{"formula": "InGa4AlSb6", "sg": "Pmm2", "xc": "MS0", "formation energy [eV per atom]": -0.2}
{"formula": "ordered Mg1.5Cd0.5Ag", "sg": "P4/mmm, tetragonal", "xc": "r2SCAN", "formation energy [eV per atom]": -0.2}
{"formula": "Ca4Ir2RhPtN4", "sg": "Fmmm", "xc": "PBEsol", "formation energy [eV per atom]": -0.7}
{"formula": "ordered Mg0.5Zn0.5LaSn", "sg": "Immm, orthorhombic", "xc": "HSE06", "formation energy [eV per atom]": -0.7}
{"formula": "Rh2FeTi3", "sg": "P4/mmm, tetragonal", "xc": "PBEsol", "formation energy [eV per atom]": -0.7}
{"formula": "CoRu3WSi5", "sg": "P4mm, tetragonal", "xc": "PBEsol", "formation energy [eV per atom]": -0.5}
{"formula": "MgZrPd2", "sg": "Cmmm", "xc": "PBEsol", "formation energy [eV per atom]": -0.7}
{"formula": "RuZr3Hf3Sb2", "sg": "P-62m, hexagonal", "xc": "MS0", "formation energy [eV per atom]": -0.7}